Compound	Space group	Method	Result
Pt9In2Ga	P4/mmm	r2SCAN	R at λ = 450 nm 63 %; R at λ = 550 nm 67 %; R at λ = 633 nm 62 %; R at λ = 650 nm 62 %
KSbI4	C2/m	r²SCAN+rVV10	hole DOS mass mdh 1.7 m₀; NV (300 K) 5.3e+19 cm^-3; energy separation ΔE to the next valence band 0.28 eV
Ru2HoSi2	I4/mmm	r2SCAN	mean Bader basin volume V_Bader of Ho 15.5 Å^3; mean Bader basin volume V_Bader of Ru 19.4 Å^3; mean Bader basin volume V_Bader of Si 13.8 Å^3
YHf4Ir5	P4/mmm	r2SCAN	R at λ = 450 nm 35 %; R at λ = 550 nm 39 %; R at λ = 633 nm 46 %; R at λ = 650 nm 49 %
PaBaLiSe3	P2_1/m	r²SCAN+rVV10	net magnetization 0.31 Bohr magnetons per atom
Pu3PaCs3Se8	R-3m	r²SCAN+rVV10	energy separation between the spin-up and spin-down valence band maxima 1.87 eV; CBM offset between the two spin channels 0.78 eV
C11H13NO	P21	r²SCAN+rVV10	mh* normal to the bc plane 3.2 m₀; m*h,b 6.2 m₀; mh* along c 36 m₀
Co2NiAl	I-4m2	r2SCAN	ħω_p (intraband, unscreened) 6.74 eV; minimum principal-axis bare plasma energy ħω_p,min 6.68 eV; lowest plasmon energy 16.83 eV; negative of the ratio of the real to the imaginary part of the permittivity at 633 nm 0.16; solar-weighted absorptance of an optically thick sample 36 %; light transmittance τv of a 10 nm layer 25 %